non-crystalline InGaZnO4 formed by cooling at 270 kelvin per picosecond, O atom (bonded to 1 In and 2 Ga; 2.52 Å from the defect) at an O vacancy holding one H (charge -1; as H on metal; the missing O was bonded to 1 In, 1 Ga and 1 Zn; nearest metals Zn at 1.5 Å, Ga at 2.0 Å, In at 2.8 Å, In at 3.2 Å and Ga at 3.3 Å)
functional: HSE06 on r2SCAN geometries
remark: such values missed their lab check; a learned potential made the glass; it may ionize in a larger cell; metals trap two of the electrons, and in HSE06 such forms are almost never as stable as charge +1
quadrupole coupling C_Q of ¹⁷O: 5.81 MHz